* half-reaction [SnCl₂(OH)₂(H₂O)₂](aq) + 2 H⁺(aq) + 2 e⁻ ⇌ [SnCl₂(H₂O)](aq) + 3 H₂O: PBE0-D3(BJ)/SMD//B3LYP-D4 with 12 explicit outer waters (remark: the method's mean absolute error on like measurements is 0.19 V) E°_red (vs. SHE) 0.37 V
* clean InP(110), Si atom (in ClH2Si; bonded to 2 H and Cl, and to P of the surface) of reacted SiH2Cl2 (split into ClH2Si (on P) and Cl (on In)), adsorbed at a surface density of 0.68 × 10¹⁴ per cm²: r2SCAN+rVV10 (remark: other products may be lower) shortest Si–H bond 1.48 Å, maximum Si–H bond length 1.49 Å, bond length d(Si-Cl) 2.09 Å, Si–P bond length to the surface 2.22 Å, vertical distance above the highest heavy atom of the adsorbate-free surface 1.3 Å
* In-Ga-Zn oxide (amorphous, 2:3:1 metal atomic ratio), O atom (of a hydroxyl; neighbours Ga at 2.01 Å (which has 5 O), In at 2.18 Å (6 O), In at 2.38 Å (6 O); H at 0.972 Å; 0.97 Å from the defect) at interstitial H (charge +1; as a hydroxyl; nearest metals Ga at 2.5 Å, In at 2.6 Å, In at 2.8 Å, In at 2.8 Å and In at 3.1 Å): HSE06 on r2SCAN geometries (remark: such values missed their lab check; a learned potential made the glass; the sign means little, as η is near 1) ¹⁷O quadrupole coupling constant (C_Q) -6.17 MHz, EFG tensor asymmetry 0.96
* the reactant complex of the gas-phase silylation InF3 + SiH2Cl2 → In(SiHCl2)F2 + HF, singlet: PBE0-D3(BJ)//ωB97X-D3(BJ) (remark: not checked against measurements) ΔH_298 with respect to the isolated reactants -56.9 kJ/mol
* heavily doped BP (F-43m) with 1.56% substitution of B by Be ([Be] = 6.7×10²⁰ cm⁻³), neutral dopants arranged periodically, fixed undoped r2SCAN cell, without spin-orbit interaction: TASK on r2SCAN geometries (remark: the same calculation in HSE06 missed its lab check) calculated doping-induced change in the separation of the host-like conduction and valence band edges -0.060 eV
* As1 B1 [F-43m], [100] tensile test at a constant confining pressure of 8 GPa, other stresses relaxed, stress and strain measured from the hydrostatically compressed state: r2SCAN meta-GGA ΔV/V_0 at 30% tensile strain 23.4 %, ΔV/V_0 at 32.5% tensile strain 24.6 %, ΔV/V_0 at 35% tensile strain 25.7 %, ΔV/V_0 at 37.5% tensile strain 25.5 %
* ZB GaAs, Pd-on-Ga substitution (Pd_Ga), charge -1, spin 1, about C3v symmetry, nucleus: Ga with 4 As at 2.42 to 2.46 Å, 4.09 Å from the atom with the most spin, mean of 3 alike: DD-PBE0 on HSE06 geometries (remark: the ground state is unsure; sensitive to the k-mesh; rough, as it's sensitive to the k-mesh; the isotropic part lacks core polarization) gallium-69 contact hyperfine constant -12.1 MHz, axial hyperfine coupling constant b of ⁶⁹Ga (with A∥ = a + 2b) -0.07 MHz
* H interstitial near the interface of SiO₂ and Si₀.₅Ge₀.₅(001) strained to Si, 1.1 Å into the amorphous SiO2 from interface 2, bonded to 2 Si at charge +1, bonded to 1 Si at charge -1, Fermi level at the VBM of Si0.5Ge0.5, against H2 molecules: HISS (remark: one site in one model; its rebonding leaves an atom further out short of a bond; its depth differs with its charge; not checked against measurements) defect formation energy in charge state -1 1.72 eV
* hydroxylated monoclinic HfO2(001), with 7.6 bridging OH per nm², then modified (OH replaced by F: 5.7 per nm²), recoil ejection of HfF from the surface, Hf at z_top − 1.16 Å (z_top = highest atom), HfF kicked as one unit along the outward normal with its shared ligands, bonded to the surface via 4 Hf-O, 1 Hf-F and 1 F-Hf, A = 1.06 nm², T = 0 K: r2SCAN meta-GGA mean length of its Hf-O bonds to the surface before the kick 2.05 Å, pre-kick Hf-F surface-attachment bond length 2.12 Å, pre-kick F-Hf surface-attachment bond length 2.17 Å, intra-group Hf-F bond length in the unkicked structure 2.10 Å, summed Bader atomic charges of the moiety before the momentum kick 1.87 e, pre-recoil Bader charge Q_B of the Hf that receives the kick 2.62 e
* amorphous In-Ga-Zn oxide (In:Ga:Zn = 3:2:1), Ga atom (bonded to 4 O; 3.65 Å from the defect) at an O vacancy (charge 0; the missing O was bonded to 2 In, 1 Ga and 1 Zn; nearest metals In at 1.7 Å, Ga at 1.8 Å, Zn at 2.2 Å, In at 2.4 Å and In at 3.4 Å): r2SCAN meta-GGA (remark: not checked against measurements; a learned potential made the glass; with the core hole its sign may differ) initial-state Ga 1s core-level shift (CLS) from the mean Ga binding energy in the defect-free film 0.27 eV, Ga 1s BE shift (initial state only, same atom, defective minus pristine) 0.21 eV
* bimolecular oxidative-addition reaction between Ru(C₆H₆)(g) and HF(g) producing RuH(C₆H₆)F(g): PW6B95-D3(BJ)//ωB97X-D3(BJ) (ωB97X-V for some structures) (remark: the same calculation in ωB97M-V missed its lab check on activation energies) H(TS) − H(separated reactants) at 298 K on the triplet (S = 1) surface 33.8 kJ/mol
* vapor-phase ligand metathesis of Co(CH₂CHCH₂)(CO)₃ with SiCl₄ giving CoCl(CO)₃ and SiCl₃CH₂CHCH₂: r2SCAN-D4//ωB97X-D3(BJ) (remark: not checked against measurements) enthalpy of the activated complex at 298 K relative to the separated-reactant asymptote (triplet route, elementary step 1 of 2) 194.1 kJ/mol